Calculated properties

Q: What does r2SCAN+U+rVV10 give for V₃Hg₂Br₈ (C2/m)?
A: The average volume per atom is 33 Å³ per atom.

Q: What does r2SCAN give for Au₅MgSr (I4̄m2)?
A: The ratio of absorption cross-section to particle volume for a small sphere suspended in water at wavelengths of 400 to 700 nm is 26 μm²/μm³ and the ratio of absorption cross-section to particle volume for a small sphere suspended in water at wavelengths of 700 to 1350 nm is 4.4 μm²/μm³.

Task: estimate the r2SCAN+U shifted to the HSE06 gap result for BaCoRuO6 (P312).
Answer: calculated excess of the optical onset over the energy gap 0.39 eV, direct absorption onset at α = 10 μm⁻¹ 1.58 eV, direct-transition absorption coefficient α(589 nm) 30 per μm and ideal solar cell efficiency for a 0.5 μm thick absorber with direct absorption only 21.5 %

Task: estimate the r2SCAN result for Au₄MgY₅ (P4/mmm).
Answer: bare Drude plasma energy 4.48 eV, lowest unscreened intraband plasma energy over electric-field directions 4.07 eV, lowest plasmon frequency 10.91 eV, plasmonic figure of merit −ε′/ε″ at 633 nm 0.44, solar absorptance α_s (opaque) 40 % and daylight transmittance of a 10 nm film 45 %

Q: What does r2SCAN+rVV10 give for Zr₂AsSe₆ (C2/m)?
A: The L* value is 64, the colour parameter a* is 1, the b* is 0.00 and the metric chroma C*_ab is 1.

Q: What does r2SCAN+rVV10 give for Bi₄Mg₂YBa₂ (C2/m)?
A: The ratio of absorption cross-section to particle volume for a small sphere suspended in water at wavelengths of 400 to 700 nm is 9.4 μm²/μm³ and the ratio of absorption cross-section to particle volume for a small sphere suspended in water at wavelengths of 700 to 1350 nm is 4.7 μm²/μm³.

Task: estimate the r2SCAN+U result for Co₃Ca₂O₈ (P1̄).
Answer: B/G 2.44, v_l 7.18 km s⁻¹, shear-wave speed c_s 3.70 km s⁻¹, average elastic wave velocity v_m 4.14 km s⁻¹, T_Debye 553 K and κ_ph,min 1.6 W/m-K

Task: estimate the r2SCAN result for AlRh₆Ti (P4/mmm).
Answer: imaginary part of the interband dielectric function at 0.5 eV 81, imaginary part of the interband dielectric function at 0.75 eV 56, imaginary part of the interband dielectric function at 1 eV 68, imaginary part of the interband dielectric function at 1.25 eV 54, imaginary part of the interband dielectric function at 1.5 eV 55 and imaginary part of the interband dielectric function at 2 eV 40

Q: What does r2SCAN shifted to the HSE06 gap give for LiYbF4 (I41/a)?
A: The direct absorption onset at α = 1 μm⁻¹ is 6.73 eV, the calculated excess of the optical onset over the energy gap is 0.03 eV, the direct absorption onset at α = 10 μm⁻¹ is 8.52 eV, the direct-transition absorption coefficient α(589 nm) is 0.00 per μm and the ideal solar cell efficiency for a 0.5 μm thick absorber with direct absorption only is 0.0 %.

Q: What does HSE06 give for Ta₃SI₇ (P3m1)?
A: The calculated direct band gap is 1.25 eV, the calculated band gap with SOC is 1.21 eV and the calculated minimum direct band gap with spin-orbit coupling is 1.21 eV.

Task: estimate the r2SCAN result for ScYN₂ (P4/mmm).
Answer: bulk modulus 186 GPa

Q: What does r2SCAN+rVV10 give for La₈As₄P₃S (R3̄m)?
A: The C11 is 135 GPa, the C12 is 40.2 GPa, the C13 is 53.9 GPa, the C33 is 121 GPa, the C44 is 61.1 GPa and the C14 is -19.2 GPa.

Q: What does r2SCAN+rVV10 give for Mo₂TiTe₆ (C2/m)?
A: The average volume per atom is 27 Å³ per atom.

Task: estimate the r2SCAN result for Ti₂Si₃ (Fmmm).
Answer: worst-axis ρ_0λ 43.6 ×10⁻¹⁶ Ω m²

Q: What does r2SCAN give for melilite-type MgSr₂Ge₂O₇?
A: The hydrostatic pressure coefficient of the energy gap is 40.1 meV/GPa, the calculated band-gap deformation potential dE_g/d ln V is -3.36 eV, the calculated volume deformation potential of the minimum direct band gap is -2.85 eV and the bulk modulus is 83.9 GPa.

Task: estimate the r2SCAN result for CuPdZr (I4mm).
Answer: Zr-4d N(E_F) per eV per Zr atom 0.76, Pd-4d N(E_F) per eV per Pd atom 0.14 and Cu-3d N(E_F) per eV per Cu atom 0.054

Q: What does r2SCAN give for RuWTaTi (P4mm)?
A: The ratio of absorption cross-section to particle volume for a small sphere suspended in water at wavelengths of 400 to 700 nm is 11 μm²/μm³ and the ratio of absorption cross-section to particle volume for a small sphere suspended in water at wavelengths of 700 to 1350 nm is 4.2 μm²/μm³.

Q: What does r2SCAN + spin-orbit coupling give for SnSb₃As (Cc)?
A: The electronic band gap at the r2SCAN+SOC level is 0.32 eV.

Task: estimate the r2SCAN result for SnScH (P6̄m2).
Answer: intensity reflection coefficient at 450 nm 51 %, intensity reflection coefficient at 550 nm 50 %, intensity reflection coefficient at 633 nm 46 % and intensity reflection coefficient at 650 nm 46 %

Task: estimate the r2SCAN+U result for Co₂Na₄K₂O₅ (P4₂/mnm).
Answer: E_above_hull 0.0 meV per atom and calculated density 3.00 g/cc

Task: estimate the r2SCAN result for Sn₂NiSc₆ (P6̄2m).
Answer: Sn 5p orbital occupancy per atom 3.4 and occupied Sn 5p band centre relative to E_F -2.56 eV

Task: estimate the r2SCAN result for RhNiMgSb (F4̄3m).
Answer: imaginary part of the interband dielectric function at 0.5 eV 16, imaginary part of the interband dielectric function at 0.75 eV 6.5, imaginary part of the interband dielectric function at 1 eV 7.4, imaginary part of the interband dielectric function at 1.25 eV 6.6, imaginary part of the interband dielectric function at 1.5 eV 7.2 and imaginary part of the interband dielectric function at 2 eV 11

Q: What does r2SCAN give for AuPt₄Ni (P4/mmm)?
A: The average volume per atom is 15 Å³ per atom.

Q: What does r2SCAN+U give for Cu₅La₄BaO₁₂ (P4/m)?
A: The average volume per atom is 13 Å³ per atom.

Q: What does r2SCAN give for Mn₂TaTi (P4/mmm)?
A: The Ta quadrupolar coupling magnitude is 215 MHz, the position of the highest-frequency peak in the tantalum NQR spectrum is 46.0 MHz, the V_zz at the Mn nucleus is -0.52 ×10²¹ V/m², the asymmetry parameter of the electric field gradient at Mn is 0.44, the Mn quadrupolar coupling magnitude is 4.12 MHz and the position of the highest-frequency peak in the manganese NQR spectrum is 1.19 MHz.

Task: estimate the r2SCAN+rVV10 result for PbRb₂SeS₂ (P1̄).
Answer: average volume per atom 34 Å³ per atom

Task: estimate the r2SCAN+rVV10 result for NbS₂ (P6₃mc).
Answer: average volume per atom 20 Å³ per atom

Task: estimate the r2SCAN result for Al₂Mn (I4₁/amd).
Answer: average volume per atom 14 Å³ per atom

Q: What does r2SCAN give for Al₆Ga₁₂Ge (R3̄)?
A: The ω_p is 6.32 eV, the Fermi-surface rms average of v_F is 8.73 ×10⁵ m/s, the product of electrical resistivity ρ and carrier mean free path λ is 11.4 ×10⁻¹⁶ Ω m², the ω_p,min is 6.30 eV, the maximum plasma energy ħω_p is 6.37 eV and the best-axis ρλ is 11.2 ×10⁻¹⁶ Ω m².

Task: estimate the r2SCAN result for In₂Ag₄Ba₃ (C2/m).
Answer: imaginary part of the interband dielectric function at 3 eV 5.4 and imaginary part of the interband dielectric function at 5 eV 4.5

Task: estimate the r2SCAN result for La2Co2In (Cmmm).
Answer: Co quadrupolar coupling magnitude 22.5 MHz, position of the highest-frequency peak in the cobalt NQR spectrum 4.74 MHz, V_zz at the In nucleus -5.75 ×10²¹ V/m², asymmetry parameter of the electric field gradient at In 0.52, In quadrupolar coupling magnitude 107 MHz and position of the highest-frequency peak in the indium NQR spectrum 17.5 MHz

Q: What does r2SCAN+rVV10 give for InCd₂NaTe₄ (I4̄2m)?
A: The E_above_hull is 27 meV per atom, the cohesion energy is 2.65 eV per atom, the calculated density is 5.03 g/cc and the formation energy with SOC is -0.590 eV per atom.